Computed values

According to r2SCAN meta-GGA, tetragonal Co2SiO4(1 1 2) in I-42d (remark: perhaps lowered by a distortion) has a surface energy σ of 1.34 J m-2.
At the r²SCAN+U level, MgV2O3 in Immm shows a max. atomic moment of 2.19 μB, a Js of 0.00 T and an energy gain of the FM state over the most stable alternative spin configuration of -273 meV per magnetic atom.
According to r²SCAN+rVV10, tetragonal Sn2GeAs4 in P-421m has a magnetization M of 0.00 μ_B/atom.
According to r2SCAN meta-GGA, orthorhombic SrLaAlTcO6 in Pmma has a volumetric mass density of 6.34 g/cm3, a signed distance to the hull of all other phases (positive above) of 28 meV/atom, an E_coh of 6.26 eV per atom and an electronic density of states at the Fermi level N(EF) of 0.00 per eV per atom.
According to r²SCAN+U, cubic Ba3Mn2Ta2O12 in Pn-3m has a magnetization M of 0.00 μ_B/atom.
According to r2SCAN meta-GGA, the (0001) surface of CaPtW3O12 in R-3 has a surface energy σ of 0.52 J m-2.
According to HSE06, with r²SCAN's spin-orbit correction, β-NaFeO2-type LiInSe2 (light: 450, lifetime: 1, gap: HSE06, bands: semilocal) has a calculated bandgap of the PV cell absorber of 2.54 eV. In experiments on LiInSe2 (Pna21), the band gap is 2.85 eV.
According to r²SCAN+rVV10, Y2FeS5 in P21 has a volumetric mass density of 4.31 g/cm3 and an electronic density of states at the Fermi level N(EF) of 0.09 per eV per atom.
According to r2SCAN meta-GGA, Ba3Mn4Hg2As4 in C2/m has a formation energy per atom of -0.87 eV per atom.
At the r2SCAN meta-GGA level, Ti12Cr12C5 in F-43m shows a max. atomic moment of 2.89 μB, a Js of 0.40 T and an absolute value of the spin polarization at EF of 4 %.
According to r²SCAN+U, Mg2Zn2NiO5 in R-3m (remark: the magnetic order is undecided) has a max. atomic moment of 1.69 μB, a Js of 0.00 T and an energy gain of the FM state over the most stable alternative spin configuration of 0.0 meV per magnetic atom.
According to HSE06 hybrid DFT, Tl3In2O5(OH)5 in Pmn21 has a calculated minimum direct energy gap of 1.80 eV and a calculated E_gap with SO coupling of 1.78 eV.